DFT results

Sr2Li2CoO2S2 [I4/mmm] by DFT (PBEsol) → electronic density of states near the Fermi level (within about 0.2 eV) 0.300 states/eV per atom, spin polarization ratio near the Fermi energy -70.01 %, Voigt–Reuss–Hill shear modulus 45.60 GPa, Young's modulus E in the Hill approximation 113.6 GPa, c11 157.9 GPa, c12 56.36 GPa
MnCo2In3 [Cmmm] by HSE06 hybrid DFT (remark: doubtful: the cell isn't fully relaxed) → electronic density of states near the Fermi level (within about 0.2 eV) 0.311 states/eV per atom, spin polarization ratio near the Fermi energy -32.52 %, max. atomic spin moment m_s 4.059 μ_B
Ca3La3AlGa2Si3 [C2] by r2SCAN meta-GGA → electronic density of states near the Fermi level (within about 0.4 eV) 0.476 states/eV per atom
GeFBr [C2/m] by r2SCAN+rVV10 → lowest ω_opt(Γ) (< 0 if imaginary) 40.15 cm^-1
SrY3Zn2 [P4/mmm] by LDA (VWN) → electronic density of states near the Fermi level (within about 0.2 eV) 1.463 states/eV per atom
KLiO [I4/mmm] by r2SCAN+rVV10 (remark: doubtful) → hole eff. mass (directional harmonic avg.) 3.841 m0
PbAtI [Cm] by BEEF-vdW → mean atomic volume 50 Å³ per atom
ordered In0.5Al1.5NAs [Cm] by DFT (PBEsol) → ΔH_f -0.4 eV per atom
CaMnCr4Se8 [F-43m], uniaxial strain ∥ [111]: -0.5% by HSE06 hybrid DFT → lowest ω_opt(Γ) (< 0 if imaginary) 83.09 cm^-1
Ca3YLu2Ir6 [Cmmm] by PET-OMat-S (machine-learned potential) → lowest ω_opt(Γ) (< 0 if imaginary) 62.18 cm^-1
Zr2N2Te [P63/mmc], +2% (0001) biaxial strain, out-of-plane dimension fixed by HSE06 hybrid DFT (remark: without LO-TO splitting) → top zone-centre optical mode 648 cm^-1
LiHg2TlTe2Se2 [C2] by HSE06 hybrid DFT → ΔH_f -0.5 eV per atom